α-Al2O3 (R-3c), Cl–F defect pair (Cl(O)–F(O)), charge +1, spin 1/2, about C1 symmetry, nucleus: O with 4 Al at 1.87 to 1.99 Å, 3.9 Å from the atom with the most spin by HSE (remark: this charge is never the stable one) -> isotropic ¹⁷O HFCC -34.9 MHz, anisotropic part b of the ¹⁷O hyperfine interaction (A∥ = a_iso + 2b) -2.39 MHz, spin-up minus spin-down electron count in the atom's Voronoi cell 0.022 electrons, PAW-sphere s spin population of the atom 0.004 electrons, Np↑ − Np↓ in the atom's PAW sphere 0.009 electrons
HfO2 (Pca21), Sr on Hf's site next to a vacancy of O, charge +1, spin 1/2, on the O site with 3 Hf at a mean 2.10 Å, about C1 symmetry, nucleus: O with 3 Hf at 2.10 to 2.19 Å and 1 O at 2.19 Å, 2.19 Å from the atom with the most spin by HSE (remark: this charge is never the stable one; the electron may be partly the host's own) -> isotropic ¹⁷O HFCC -62.2 MHz, anisotropic part b of the ¹⁷O hyperfine interaction (A∥ = a_iso + 2b) -72.6 MHz, ¹⁷O quadrupole coupling constant -6.81 MHz, EFG asymmetry parameter η 0.08, spin-up minus spin-down electron count in the atom's Voronoi cell 0.450 electrons, PAW-sphere s spin population of the atom 0.011 electrons
monoclinic ZrO2 (P21/c), Au on Zr's site, charge +2, spin 1/2, about C1 symmetry, nucleus: O with 1 Au at 2.04 Å and 3 Zr at 2.19 to 2.42 Å, 2.71 Å from the atom with the most spin by DD-PBE0 on HSE06 geometries -> isotropic ¹⁷O HFCC -3.65 MHz, anisotropic part b of the ¹⁷O hyperfine interaction (A∥ = a_iso + 2b) -4.54 MHz, ¹⁷O quadrupole coupling constant -8.24 MHz, spin-up minus spin-down electron count in the atom's Voronoi cell 0.024 electrons